MgTa2B6 (space group P6/mmm)
functional: GGA-PBEsol
remark: without LO-TO splitting
highest Γ-point phonon frequency: 891 cm⁻¹

MgAgCl3 (space group P-31m)
functional: PET-OMAD-S (machine-learned potential)
remark: without LO-TO splitting
highest Γ-point phonon frequency: 301 cm⁻¹

InGa3AsSb3 (space group Amm2)
functional: MACE-MPA-0 (machine-learned potential)
remark: without LO-TO splitting
highest Γ-point phonon frequency: 217 cm⁻¹

CaMg2P2 (space group I4/mmm)
functional: GGA-PBEsol
remark: without LO-TO splitting
highest Γ-point phonon frequency: 362 cm⁻¹

ZrTi6C2N5 (space group Cm)
functional: GFN1-xTB (tight binding)
remark: without LO-TO splitting
highest Γ-point phonon frequency: 594 cm⁻¹

ordered Na0.75Li0.25O (space group Amm2)
functional: SevenNet-0 (machine-learned potential)
remark: without LO-TO splitting
highest Γ-point phonon frequency: 878 cm⁻¹

SbB2NAs2 (space group Imm2)
functional: SevenNet-l3i5 (machine-learned potential)
remark: without LO-TO splitting
highest Γ-point phonon frequency: 848 cm⁻¹

caesium iodate (CsIO3) (space group R3m), -1.6% biaxial strain in the (0001) plane
functional: PET-OMat-S (machine-learned potential)
remark: without LO-TO splitting
highest Γ-point phonon frequency: 737 cm⁻¹

C5H10F6N2O4Se2 (space group P2_1/c)
functional: SevenNet-0+D3(BJ) (machine-learned potential)
remark: without LO-TO splitting
highest Γ-point phonon frequency: 3215 cm⁻¹

VMnFe4 (space group F-43m)
functional: PET-OMat-S (machine-learned potential)
remark: without LO-TO splitting
highest Γ-point phonon frequency: 401 cm⁻¹

MgP2O6 (space group P-31m)
functional: GGA-PBEsol
remark: without LO-TO splitting
highest Γ-point phonon frequency: 893 cm⁻¹

FeCu (space group P4/mmm)
functional: MACE-MPA-0 (machine-learned potential)
remark: without LO-TO splitting
highest Γ-point phonon frequency: 247 cm⁻¹